Calculated properties

formula; symmetry; theory; volume [Å³ per atom]
Pd₄BiSb₁₂; P1; r2SCAN meta-GGA; 25.5